First-principles data

At the rev-vdW-DF2 level, solid Nd(iPr-guan)3 (molecular crystal, SG C2/c, 4 f.u./primitive cell) shows an average Nd–N bond length of 2.489 Å, a closest intermolecular H···H contact of 2.22 Å, a shortest intermolecular C···H distance of 2.79 Å and a closest intermolecular C···C contact of 3.54 Å.